Calculated properties

* ScKS2 in #194: SevenNet-l3i5 (machine-learned potential) shear modulus (Hill average) 29.33 GPa, Young's modulus (Hill average) 74.15 GPa, elastic constant C11 92.69 GPa, elastic constant C12 32.85 GPa, elastic constant C13 30.49 GPa, elastic constant C33 98.08 GPa